Relaxed structures from a DFT study of C on Si's site next to Zn on Si's site in Si (Fd-3m)

They can include metastable forms and reference structures, such as a clean host or a free molecule. Learned potentials proposed many of the starting structures, and made any amorphous part.

A periodic cell (CSi254Zn, charge -1, net moment 1 μB), relaxed in HSE06:
256
Lattice="-10.8781 10.8781 10.8781 10.8781 -10.8781 10.8781 10.8781 10.8781 -10.8781" pbc="T T T"
Si 9.61 9.604 -9.508
Si 8.17 10.876 -8.158
Si 10.854 8.149 -8.131
Si 14.95 6.797 -6.789
Si 6.804 9.519 -6.8
Si 10.905 10.841 -5.488
Si 5.431 5.43 -5.427
Si 10.869 5.44 -5.439
Si 8.155 8.153 -5.437
Si 5.444 10.877 -5.441
Si 4.07 4.071 -4.06
Si 9.511 4.078 -4.075
Si 14.955 4.078 -4.08
Si 6.794 6.796 -4.076
Si 12.241 6.811 -4.097
Si 4.082 9.515 -4.077
Si 9.525 9.524 -4.097
Si 6.836 12.24 -4.116
Si 4.084 14.963 -4.078
Si 5.377 2.706 -2.652
Si 10.876 2.719 -2.719
Si 16.315 2.72 -2.72
Si 2.708 5.41 -2.686
Si 8.145 5.432 -2.712
Si 13.593 5.446 -2.729
Si 5.433 8.149 -2.712
Si 10.874 8.159 -2.73
Si 2.722 10.878 -2.72
Si 8.162 10.873 -2.73
Si 5.461 13.596 -2.741
Si 2.721 16.325 -2.712
Si 9.516 1.36 -1.357
Si 14.958 1.358 -1.357
Si 12.239 4.082 -1.363
Si 4.073 6.785 -1.351
Si 9.514 6.797 -1.364
Si 1.362 9.518 -1.357
Si 6.798 9.516 -1.364
Si 4.092 12.24 -1.372
Si 1.359 14.959 -1.357
Si 3.979 1.362 -1.26
Si 1.353 4.039 -1.313
Si 6.781 4.072 -1.348
Si 5.415 0.01 0.03
Si 16.323 0.003 0.005
Si 8.155 2.717 0.006
Si 13.597 2.72 0
Si 5.378 5.38 0.016
Si 10.878 5.441 -0.002
Si 8.138 8.139 0
Si 2.716 8.153 0.005
Si -0.001 10.878 0
Si 5.44 10.876 -0.002
Si 10.874 10.874 -0.007
Si 2.725 13.597 -0.005
Si 0.002 16.321 0.006
Si 0.168 0.258 0.183
Si 2.461 2.551 0.183
C 1.227 1.493 1.226
Si 4.077 -1.357 1.387
Si 9.517 -1.357 1.361
Si 14.96 -1.36 1.361
Si 6.79 1.375 1.373
Si 12.237 1.36 1.362
Si 17.689 1.363 1.359
Si -1.32 4.039 1.352
Si 3.994 3.988 1.37
Si 9.518 4.084 1.361
Si 14.959 4.081 1.36
Si 1.357 6.787 1.359
Si 6.767 6.767 1.358
Si 12.239 6.802 1.358
Si -1.361 9.517 1.36
Si 4.08 9.516 1.361
Si 9.509 9.509 1.355
Si 1.36 12.239 1.362
Si 6.802 12.237 1.356
Si 4.077 14.958 1.361
Si 1.345 17.686 1.373
Zn 2.417 0.303 2.507
Si 0.171 2.548 2.46
Si 5.427 -2.708 2.742
Si 16.321 -2.72 2.723
Si 8.155 0.004 2.719
Si 13.598 -0.002 2.723
Si 5.449 2.744 2.747
Si 10.879 2.728 2.725
Si 16.323 2.719 2.717
Si -2.691 5.411 2.709
Si 2.722 5.428 2.72
Si 13.599 5.442 2.721
Si 8.172 5.457 2.723
Si 0.001 8.153 2.717
Si 5.439 8.155 2.723
Si 10.884 8.167 2.72
Si -2.722 10.877 2.721
Si 2.722 10.877 2.723
Si 8.161 10.877 2.719
Si -0.008 13.597 2.725
Si 5.44 13.597 2.717
Si 2.716 16.321 2.719
Si 1.388 -1.351 3.976
Si -1.261 1.349 3.984
Si 4.071 1.332 3.976
Si 1.37 3.981 3.984
Si 9.52 -4.079 4.079
Si 14.959 -4.084 4.083
Si 6.8 -1.353 4.089
Si 12.239 -1.366 4.085
Si 9.517 1.365 4.08
Si 14.961 1.362 4.08
Si -4.063 4.072 4.074
Si 6.818 4.104 4.075
Si 12.237 4.094 4.092
Si -1.353 6.782 4.074
Si 4.079 6.794 4.078
Si 9.529 6.815 4.084
Si -4.078 9.514 4.083
Si 1.358 9.515 4.08
Si 6.804 9.517 4.083
Si -1.375 12.239 4.092
Si 4.086 12.237 4.085
Si 1.355 14.959 4.08
Si 6.798 14.956 4.079
Si -1.384 17.658 4.075
Si 10.879 -5.44 5.439
Si 2.696 -2.692 5.4
Si 8.161 -2.718 5.438
Si 13.598 -2.73 5.45
Si 5.411 0.023 5.4
Si 10.878 0.002 5.437
Si -2.654 2.702 5.374
Si 2.757 2.693 5.39
Si 8.158 2.728 5.44
Si 13.6 2.724 5.441
Si -5.428 5.434 5.437
Si 0.018 5.374 5.374
Si 5.445 5.443 5.441
Si -2.715 8.148 5.437
Si 2.721 8.154 5.438
Si -5.441 10.875 5.446
Si -0.004 10.876 5.441
Si 5.45 10.878 5.449
Si 2.718 13.598 5.437
Si 5.437 16.315 5.438
Si 10.883 5.465 5.463
Si 8.168 8.167 5.451
Si -2.745 13.593 5.463
Si 1.373 1.347 6.749
Si 9.515 -6.796 6.796
Si 6.796 -4.076 6.795
Si 12.239 -4.096 6.817
Si 4.074 -1.355 6.77
Si 9.52 -1.358 6.798
Si 6.787 1.357 6.781
Si 12.239 1.361 6.799
Si -1.348 4.068 6.777
Si 4.073 4.072 6.781
Si 9.52 4.087 6.803
Si -4.08 6.799 6.804
Si 1.357 6.762 6.762
Si 6.802 6.804 6.802
Si 12.237 6.837 6.838
Si -6.802 9.522 6.809
Si -1.365 9.514 6.8
Si 4.082 9.516 6.801
Si 9.526 9.527 6.818
Si -4.118 12.239 6.838
Si 1.359 12.237 6.799
Si 6.816 12.237 6.817
Si 5.43 -2.71 8.143
Si 2.719 0.001 8.139
Si 8.152 0.005 8.149
Si 0.016 2.704 8.13
Si 5.439 2.724 8.148
Si -2.711 5.431 8.146
Si 2.725 5.435 8.149
Si 0.002 8.136 8.137
Si 10.867 -8.147 8.166
Si 8.154 -5.434 8.155
Si 10.878 -2.717 8.158
Si 10.879 2.722 8.159
Si 8.166 5.453 8.166
Si -5.442 8.162 8.169
Si 5.449 8.165 8.166
Si 10.892 8.221 8.226
Si -8.158 10.878 8.177
Si -2.727 10.877 8.166
Si 2.72 10.876 8.158
Si 8.188 10.889 8.192
Si 6.792 -6.794 9.514
Si 4.077 -4.074 9.51
Si 9.513 -4.072 9.514
Si 1.359 -1.357 9.506
Si 6.793 -1.358 9.51
Si -1.354 1.359 9.503
Si 4.077 1.36 9.506
Si 9.516 1.359 9.515
Si -4.077 4.083 9.513
Si 1.36 4.073 9.503
Si 6.8 4.084 9.514
Si -6.808 6.812 9.533
Si -1.363 6.796 9.513
Si 4.082 6.8 9.514
Si 9.526 6.817 9.531
Si -4.092 9.527 9.533
Si 1.358 9.506 9.506
Si 6.813 9.525 9.527
Si 9.558 -9.512 9.565
Si -9.521 9.619 9.618
Si 8.157 -8.146 10.868
Si 5.435 -5.434 10.874
Si 10.865 -5.437 10.868
Si 2.718 -2.716 10.871
Si 8.153 -2.716 10.874
Si 5.435 0.002 10.871
Si -2.715 2.718 10.87
Si 2.724 2.724 10.871
Si 8.157 2.72 10.876
Si -5.442 5.444 10.88
Si 0.001 5.435 10.87
Si 5.459 5.46 10.878
Si -8.168 8.183 10.908
Si -2.725 8.162 10.88
Si 2.722 8.158 10.876
Si 8.218 8.22 10.895
Si 0.001 10.873 10.873
Si 6.814 -4.095 12.236
Si 4.084 -1.365 12.235
Si 1.361 1.358 12.233
Si 6.795 1.359 12.236
Si -1.36 4.08 12.235
Si 4.089 4.088 12.233
Si 9.514 4.079 12.239
Si -4.088 6.807 12.243
Si 1.361 6.796 12.234
Si 6.831 6.831 12.236
Si 5.448 -2.729 13.597
Si 2.722 -0.003 13.596
Si 0.002 2.718 13.597
Si 5.431 2.713 13.598
Si -2.722 5.441 13.598
Si 2.721 5.437 13.597
Si 8.141 5.426 13.601
Si 0.001 8.157 13.595
Si 4.083 -4.081 14.961
Si 1.364 -1.355 14.962
Si -1.357 1.358 14.959
Si 4.075 1.356 14.962
Si 1.362 4.076 14.959
Si 6.783 4.069 14.962
Si 2.723 -2.717 16.325
Si 0.005 0.004 16.326
Si -2.719 2.719 16.317
Si 2.716 2.715 16.326
Si 1.356 1.363 17.695

A periodic cell (CSi254Zn, charge -2), relaxed in HSE06:
256
Lattice="-10.8781 10.8781 10.8781 10.8781 -10.8781 10.8781 10.8781 10.8781 -10.8781" pbc="T T T"
Si 10.982 8.243 -8.175
Si 8.177 10.879 -8.159
Si 9.586 6.864 -6.819
Si 6.808 9.523 -6.804
Si 10.89 5.459 -5.452
Si 16.307 5.434 -5.431
Si 8.177 8.166 -5.449
Si 5.442 10.878 -5.441
Si 4.086 4.089 -4.086
Si 9.528 4.094 -4.09
Si 14.964 4.074 -4.071
Si 6.811 6.806 -4.089
Si 12.257 6.864 -4.148
Si 4.08 9.518 -4.08
Si 9.551 9.531 -4.112
Si 6.797 12.243 -4.077
Si 4.072 14.967 -4.07
Si 13.597 5.474 -2.757
Si 5.429 2.729 -2.726
Si 10.877 2.725 -2.724
Si 16.32 2.714 -2.709
Si 2.719 5.402 -2.685
Si 8.161 5.442 -2.723
Si 5.443 8.156 -2.723
Si 10.888 8.166 -2.739
Si 2.719 10.88 -2.72
Si 8.177 10.879 -2.738
Si 5.439 13.605 -2.716
Si 2.727 16.338 -2.7
Si 9.512 1.366 -1.362
Si 14.959 1.356 -1.355
Si 6.804 4.078 -1.365
Si 12.241 4.103 -1.383
Si 4.083 6.792 -1.359
Si 9.528 6.806 -1.373
Si 1.364 9.517 -1.355
Si 6.809 9.52 -1.371
Si 4.077 12.243 -1.359
Si 4.122 1.353 -1.346
Si 1.379 4.012 -1.296
Si 1.367 20.354 -1.346
Si 10.869 0.001 0.001
Si 16.321 -0.003 0.002
Si 8.164 2.729 0.009
Si 13.595 2.731 -0.012
Si 0.01 5.421 0.006
Si 5.439 5.43 -0.001
Si 10.884 5.45 -0.004
Si 2.723 8.155 0.002
Si 8.162 8.156 -0.004
Si 5.445 10.88 -0.007
Si 2.719 13.608 0.001
Si -0.009 16.312 0.009
Si 0.104 -0.016 0.084
Si 5.365 -0.022 0.073
Si 2.735 2.616 0.084
Si 6.784 1.353 1.317
Si 1.367 17.692 1.317
Si 9.501 -1.357 1.362
Si 12.234 1.365 1.353
Si 17.686 1.356 1.364
Si -1.327 4.047 1.372
Si 4.082 4.06 1.356
Si 9.524 4.088 1.353
Si 14.958 4.08 1.358
Si 1.364 6.79 1.364
Si 6.797 6.792 1.355
Si 12.242 6.805 1.358
Si -1.36 9.518 1.358
Si 4.083 9.519 1.356
Si 9.518 9.518 1.359
Si 1.355 12.242 1.353
Si 6.797 12.243 1.361
Si 4.077 14.975 1.362
Si -1.341 20.394 1.356
Zn 3.831 -1.112 1.607
Si 1.547 1.173 1.611
Si 10.869 -2.718 2.719
Si 16.321 -2.716 2.716
Si 5.365 -2.646 2.697
Si 8.123 -0.004 2.714
Si 13.595 -0.001 2.717
Si 5.355 2.616 2.703
Si 0.05 2.669 2.716
Si 10.871 2.718 2.719
Si 16.32 2.719 2.719
Si -2.702 5.421 2.719
Si 2.719 5.421 2.72
Si 8.124 5.402 2.72
Si 13.597 5.44 2.72
Si 10.867 8.148 2.722
Si 0.001 8.156 2.719
Si 5.436 8.155 2.716
Si -2.72 10.879 2.72
Si 2.721 10.882 2.717
Si 8.158 10.88 2.719
Si 0.002 13.605 2.719
Si 5.437 13.608 2.719
Si -2.682 16.352 2.72
Si 2.724 16.353 2.714
C 2.585 0.135 2.853
Si 1.547 -1.108 3.891
Si 3.828 1.173 3.891
Si 4.122 -4.065 4.072
Si 9.512 -4.08 4.085
Si 14.959 -4.074 4.075
Si 6.784 -1.402 4.072
Si 12.234 -1.366 4.083
Si 9.501 1.347 4.066
Si -1.351 1.369 4.088
Si 14.956 1.36 4.079
Si 6.734 4.012 4.059
Si -4.081 4.082 4.083
Si 1.351 4.071 4.088
Si 12.233 4.077 4.078
Si -1.363 6.801 4.083
Si 4.075 6.79 4.075
Si 9.495 6.776 4.076
Si -4.081 9.521 4.084
Si 1.36 9.52 4.079
Si 6.793 9.517 4.075
Si 12.233 9.512 4.083
Si -1.357 12.243 4.078
Si 4.085 12.242 4.083
Si -4.057 14.981 4.076
Si 1.373 14.975 4.066
Si 2.735 -2.635 5.334
Si 5.355 -0.016 5.334
Si 10.877 -5.442 5.444
Si 16.321 -5.428 5.433
Si 8.164 -2.71 5.448
Si 13.595 -2.73 5.45
Si 0.05 -0.003 5.388
Si 10.871 0 5.436
Si -2.721 2.722 5.441
Si 2.722 2.669 5.388
Si 8.139 2.707 5.426
Si 13.599 2.723 5.442
Si -5.439 5.444 5.446
Si -0.002 5.44 5.441
Si 5.432 5.421 5.429
Si 10.873 5.436 5.44
Si -2.724 8.159 5.446
Si 2.72 8.156 5.437
Si 8.148 8.156 5.433
Si -5.441 10.879 5.448
Si -0.003 10.878 5.442
Si 5.45 10.881 5.45
Si -2.716 13.603 5.44
Si 2.72 13.605 5.436
Si 6.734 1.34 6.731
Si 9.528 -6.808 6.813
Si 6.804 -4.084 6.796
Si 12.241 -4.102 6.822
Si 4.082 -1.362 6.779
Si 9.524 -1.366 6.807
Si 1.351 1.369 6.79
Si 12.233 1.359 6.795
Si 4.067 4.047 6.766
Si -1.366 4.086 6.804
Si 9.504 4.07 6.789
Si -4.091 6.811 6.814
Si 1.355 6.801 6.801
Si 6.792 6.787 6.789
Si 12.232 6.798 6.805
Si -6.802 9.521 6.816
Si -1.369 9.526 6.808
Si 4.08 9.518 6.799
Si 9.509 9.512 6.792
Si -4.078 12.244 6.805
Si 1.361 12.243 6.795
Si 6.821 12.235 6.822
Si 5.439 -2.719 8.148
Si 2.719 0.001 8.14
Si 8.124 0.001 8.121
Si 5.432 2.71 8.139
Si 2.719 5.421 8.14
Si 10.89 -8.171 8.178
Si 8.161 -5.442 8.161
Si 10.884 -2.723 8.169
Si -0.002 2.722 8.159
Si 10.873 2.721 8.155
Si -2.725 5.445 8.164
Si 8.156 5.437 8.155
Si -5.446 8.166 8.187
Si -0.007 8.159 8.162
Si 5.442 8.155 8.155
Si 10.869 8.169 8.152
Si -8.154 10.874 8.193
Si -2.74 10.871 8.178
Si 2.718 10.879 8.159
Si 8.196 10.879 8.193
Si 6.811 -6.808 9.525
Si 4.083 -4.078 9.511
Si 9.528 -4.092 9.525
Si 1.364 -1.355 9.509
Si 6.797 -1.363 9.511
Si -1.363 1.364 9.519
Si 4.075 1.356 9.509
Si 9.495 1.357 9.495
Si -4.091 4.095 9.529
Si 1.355 4.082 9.519
Si 6.792 4.07 9.505
Si 12.232 4.086 9.517
Si -1.375 6.811 9.529
Si 4.078 6.789 9.507
Si 9.52 6.794 9.513
Si 1.355 9.521 9.519
Si 6.806 9.515 9.519
Si 9.586 -9.538 9.583
Si -6.833 6.845 9.563
Si -4.125 9.553 9.563
Si 8.177 -8.168 10.884
Si 5.443 -5.442 10.875
Si 2.723 -2.716 10.873
Si 8.162 -2.723 10.875
Si 0.001 0 10.875
Si 5.436 -0.003 10.873
Si 10.867 0.003 10.867
Si -2.724 2.727 10.878
Si 2.72 2.719 10.875
Si 8.148 2.714 10.874
Si -0.007 5.444 10.878
Si 5.442 5.436 10.874
Si -5.446 5.469 10.884
Si -2.749 8.166 10.884
Si 2.718 8.153 10.872
Si 8.168 8.159 10.878
Si -8.137 8.232 10.951
Si 6.809 -4.09 12.239
Si 4.083 -1.363 12.238
Si 1.36 1.36 12.239
Si 6.793 1.356 12.236
Si -1.369 4.089 12.245
Si 4.08 4.08 12.237
Si 9.509 4.074 12.231
Si 1.355 6.801 12.239
Si 6.806 6.8 12.234
Si 4.079 9.515 12.234
Si -4.125 6.845 12.272
Si 5.445 -2.725 13.599
Si 2.721 -0.001 13.6
Si -0.003 2.723 13.596
Si 5.45 2.731 13.6
Si 2.718 5.44 13.598
Si -2.74 5.46 13.59
Si 4.077 -4.078 14.962
Si -1.357 1.359 14.962
Si 4.086 1.365 14.961
Si -4.078 4.086 14.963
Si 1.361 4.077 14.962
Si 2.719 -2.718 16.326
Si 0.002 0 16.324
Si -2.716 2.721 16.322
Si 2.72 2.718 16.324
Si 1.373 1.347 17.694

A periodic cell (CSi254Zn, net moment 2 μB), relaxed in DD-r2SCAN (8.5% exact exchange):
256
Lattice="-10.8755 10.8755 10.8755 10.8755 -10.8755 10.8755 10.8755 10.8755 -10.8755" pbc="T T T"
Si 9.543 9.531 -9.511
Si 10.974 8.244 -8.153
Si 8.165 10.877 -8.158
Si 9.575 6.855 -6.808
Si 6.803 9.518 -6.799
Si 5.443 5.44 -5.435
Si 10.882 5.452 -5.443
Si 8.174 8.164 -5.445
Si 5.441 10.875 -5.437
Si 4.078 4.075 -4.073
Si 9.52 4.087 -4.082
Si 14.952 4.076 -4.077
Si 6.808 6.802 -4.082
Si 12.244 6.826 -4.107
Si 4.08 9.515 -4.077
Si 9.575 9.527 -4.136
Si 6.804 12.234 -4.082
Si 4.077 14.973 -4.057
Si 8.192 10.873 -2.752
Si 5.43 2.716 -2.707
Si 10.873 2.722 -2.72
Si 16.31 2.717 -2.717
Si 2.717 5.431 -2.712
Si 8.157 5.439 -2.719
Si 13.593 5.454 -2.734
Si 5.443 8.154 -2.72
Si 10.882 8.162 -2.732
Si 2.72 10.877 -2.718
Si 5.442 13.599 -2.717
Si 2.721 16.347 -2.682
Si 9.512 1.361 -1.357
Si 14.953 1.357 -1.358
Si 6.796 4.076 -1.356
Si 12.234 4.088 -1.369
Si 17.668 4.08 -1.36
Si 4.078 6.792 -1.356
Si 9.52 6.802 -1.368
Si 14.952 6.796 -1.357
Si 1.361 9.516 -1.357
Si 6.817 9.517 -1.379
Si 4.081 12.236 -1.36
Si 1.357 14.957 -1.357
Si 4.063 1.355 -1.331
Si 1.347 4.065 -1.345
Si 0.013 0.032 0.014
Si 10.872 -0.001 0.001
Si 16.312 -0.003 0.002
Si 2.686 2.705 0.014
Si 8.153 2.715 0.004
Si 13.592 2.724 -0.005
Si 19.024 2.722 -0.002
Si 5.431 5.426 0.003
Si 10.873 5.44 -0.002
Si 16.31 5.437 0.002
Si 2.72 8.156 0.002
Si 8.156 8.151 -0.004
Si 5.45 10.874 -0.011
Si 10.875 10.874 -0.002
Si 2.719 13.597 0.001
Si 0.003 16.316 0.004
Si 5.35 -0.003 0.1
Si -1.347 4.064 1.349
Si 9.51 -1.357 1.363
Si 6.788 1.358 1.361
Si 12.234 1.362 1.358
Si 17.674 1.358 1.362
Si 4.063 4.05 1.364
Si 9.512 4.077 1.359
Si 14.952 4.077 1.362
Si 1.36 6.795 1.362
Si 6.792 6.789 1.361
Si 12.232 6.796 1.36
Si -1.359 9.516 1.362
Si 4.084 9.516 1.356
Si 9.514 9.512 1.359
Si 1.356 12.235 1.358
Si 6.797 12.235 1.359
Si -1.359 14.957 1.359
Si 4.075 14.958 1.363
Si 1.359 17.681 1.361
Si 3.913 -1.195 1.619
Zn 1.643 1.075 1.645
Si 5.4 -2.682 2.734
Si 10.874 -2.718 2.718
Si 16.316 -2.719 2.72
Si 8.146 -0.004 2.724
Si 13.595 0 2.719
Si 5.35 2.619 2.722
Si 0.013 2.705 2.688
Si 10.872 2.719 2.721
Si 16.312 2.717 2.722
Si -2.713 5.431 2.719
Si 2.716 5.428 2.717
Si 8.122 5.401 2.722
Si 13.592 5.437 2.721
Si 10.863 8.144 2.721
Si 0 8.156 2.722
Si 5.437 8.153 2.719
Si -2.72 10.877 2.721
Si 2.717 10.874 2.719
Si 8.156 10.873 2.718
Si -0.001 13.597 2.721
Si 5.436 13.594 2.718
Si -2.683 16.347 2.722
Si 2.722 16.323 2.724
C 2.842 -0.124 2.844
Si 1.618 -1.195 3.914
Si 3.913 1.1 3.915
Si 4.091 -4.082 4.092
Si 9.517 -4.079 4.078
Si 14.955 -4.08 4.08
Si 6.8 -1.373 4.092
Si 12.234 -1.36 4.079
Si -1.332 1.355 4.064
Si 9.511 1.357 4.077
Si 14.952 1.363 4.086
Si 1.363 4.05 4.064
Si 6.738 4.019 4.068
Si -4.074 4.075 4.08
Si 12.233 4.079 4.083
Si -1.357 6.792 4.08
Si 4.075 6.791 4.077
Si 9.495 6.776 4.078
Si -4.078 9.515 4.081
Si 1.355 9.516 4.086
Si 6.797 9.514 4.08
Si 12.23 9.509 4.078
Si -1.362 12.236 4.083
Si 4.077 12.235 4.079
Si -4.058 14.974 4.078
Si 1.361 14.959 4.077
Si 6.797 14.952 4.078
Si 2.732 -2.682 5.401
Si 8.164 -2.725 5.444
Si 13.595 -2.721 5.44
Si 0.099 -0.003 5.351
Si 5.4 -0.015 5.401
Si 10.874 0.002 5.437
Si 2.721 2.619 5.351
Si -2.708 2.716 5.432
Si 8.142 2.711 5.433
Si -5.436 5.44 5.445
Si 0.002 5.426 5.432
Si 5.429 5.419 5.43
Si 10.87 5.437 5.443
Si -2.722 8.154 5.445
Si 2.718 8.153 5.438
Si 8.153 8.15 5.441
Si -5.439 10.875 5.442
Si 5.438 10.874 5.44
Si -2.719 13.599 5.444
Si 2.716 13.594 5.437
Si 5.442 16.305 5.444
Si 13.595 2.73 5.451
Si -0.013 10.874 5.451
Si 4.066 4.019 6.739
Si 6.8 -4.082 6.802
Si 12.233 -4.082 6.802
Si 4.091 -1.373 6.802
Si 9.517 -1.359 6.799
Si 6.767 1.349 6.769
Si 1.359 1.358 6.79
Si 12.234 1.361 6.799
Si -1.358 4.076 6.798
Si 9.506 4.074 6.793
Si -4.084 6.802 6.81
Si 1.359 6.789 6.794
Si 6.791 6.785 6.793
Si 12.235 6.801 6.806
Si -6.8 9.518 6.804
Si -1.38 9.517 6.819
Si 4.079 9.514 6.799
Si 9.518 9.515 6.803
Si -4.083 12.234 6.806
Si 1.357 12.235 6.799
Si 6.8 12.236 6.802
Si 2.722 -0.004 8.147
Si 8.14 0 8.141
Si 5.431 2.711 8.143
Si 2.721 5.401 8.123
Si 8.157 -5.439 8.159
Si 5.442 -2.725 8.166
Si 10.876 -2.716 8.158
Si 0.003 2.715 8.154
Si 10.872 2.721 8.155
Si -2.721 5.438 8.158
Si 8.155 5.436 8.156
Si -5.447 8.165 8.176
Si -0.006 8.151 8.158
Si 5.439 8.15 8.155
Si 10.877 8.163 8.169
Si -8.16 10.878 8.167
Si -2.754 10.873 8.193
Si 2.717 10.873 8.157
Si 8.162 10.876 8.164
Si 9.528 -9.505 9.53
Si 9.514 -4.074 9.515
Si 1.361 -1.357 9.512
Si 6.797 -1.359 9.519
Si -1.359 1.361 9.513
Si 4.075 1.357 9.512
Si 9.505 1.359 9.507
Si -4.084 4.087 9.521
Si 1.357 4.077 9.513
Si 6.792 4.074 9.508
Si -1.369 6.802 9.521
Si 4.077 6.776 9.497
Si 9.518 6.797 9.519
Si -9.513 9.531 9.545
Si 1.358 9.512 9.516
Si 6.801 9.515 9.52
Si -6.81 6.855 9.576
Si -4.138 9.527 9.576
Si 10.872 -5.431 10.873
Si 2.716 -2.718 10.876
Si 8.157 -2.717 10.878
Si 5.436 0.002 10.876
Si 10.869 0.001 10.871
Si -2.722 2.722 10.874
Si 2.719 2.719 10.874
Si 8.154 2.72 10.873
Si -0.004 5.44 10.874
Si 5.442 5.437 10.872
Si -5.444 5.451 10.884
Si 2.72 8.144 10.865
Si -2.734 8.162 10.884
Si 8.167 8.163 10.879
Si -8.155 8.243 10.976
Si 6.8 -4.082 12.235
Si 4.077 -1.36 12.235
Si 1.356 1.362 12.235
Si 6.797 1.361 12.235
Si -1.37 4.088 12.236
Si 4.081 4.079 12.235
Si -4.108 6.826 12.245
Si 1.358 6.796 12.234
Si 6.804 6.801 12.236
Si 4.077 9.509 12.232
Si 5.439 -2.721 13.596
Si 2.717 0.001 13.596
Si -0.006 2.724 13.594
Si 5.449 2.73 13.597
Si 2.72 5.437 13.594
Si -2.736 5.454 13.595
Si 4.079 -4.08 14.957
Si -1.359 1.357 14.954
Si 4.084 1.363 14.954
Si 1.361 4.077 14.954
Si 2.718 -2.719 16.317
Si 0.001 -0.003 16.314
Si -2.719 2.717 16.311
Si 2.72 2.717 16.314
Si 0.001 5.437 16.311
Si 1.36 1.358 17.676
Si -1.362 4.08 17.669
Si -0.004 2.722 19.026
